bare a-InGaZnO4 surface, surface Zn atom (bonded to 3 O, and to C of the adsorbate; 1.7 Å below the adsorbate-free surface's top heavy atom) beside reacted MgCp2 (split into C5H5Mg (on O and Zn) and C5H5 (on In)), adsorbed at an areal density of 0.86/nm²
functional: HSE06 ΔSCF on r2SCAN+rVV10 geometries
remark: its lab check passed, but had no case like this; one small patch, and a learned potential made the glass; other products may be lower
core-level Zn 2p3/2 binding-energy shift (relative to the substrate's own line): 0.32 eV